crystal  symmetry  case  functional  density of states N(E) averaged over approximately EF ± 0.4 eV [states/eV per atom]  degree of spin polarisation around EF [%]  total spin moment per cell [Bohr magnetons]  largest atomic spin magnetic moment [Bohr magnetons]
Fe4CoNi3  I4/mmm  Ag substituting for Ni (next to 2 Co, 8 Fe and 2 Ni), 1 in 12  r²SCAN  0.738  -63.20  60.06  3.020